{"formula": "BiCl3", "sg": "P63/m", "xc": "r2SCAN+rVV10", "formation enthalpy [eV atom⁻¹]": -1.21, "experimental value": "BiCl3 (phase not stated): formation enthalpy -379.1 kJ/mol (298 K)"}